DFT results

We ran r2SCAN on Nb2TaCN2(110) [I4mm, #107] (t_film = 4.4 Å) and found that its surface energy σ is 1.32 J m⁻².

We ran PBEsol on the (110) surface of CuInTe2 [I-42d] (6.5 Å film) (remark: doubtful: it includes the strain energy of another functional's geometry) and found that its surface energy σ is 0.42 J m⁻².

When zinc-blende NbN(110) [F-43m, #216] (t_film = 11.8 Å) is calculated with r2SCAN, the surface energy σ is 0.63 J m⁻².

When the (11-20) surface of NiAgAl2 [R3m] (8.6 Å film) is calculated with EAM (force field), the surface energy σ is 1.17 J m⁻².

We ran PET-MAD-S 1.6 (machine-learned potential) on SnSSe(110) [Imma, #74] (t_film = 8.0 Å) and found that its surface energy σ is 0.35 J m⁻².

When Ru2CoNi3Al6(010) [Cmmm, #65] (t_film = 18.7 Å) is calculated with SevenNet-l3i5 (machine-learned potential), the surface energy σ is 1.67 J m⁻².

When TlIn2P3(11-20) [P3m1, #156] (t_film = 6.3 Å) is calculated with r2SCAN (remark: doubtful: it includes the strain energy of another functional's geometry), the surface energy σ is 0.68 J m⁻².

When pyrite-type NiS2(110) [Pa-3, #205] (t_film = 5.9 Å) is calculated with revPBE (remark: doubtful: it includes the strain energy of another functional's geometry), the surface energy σ is 0.32 J m⁻².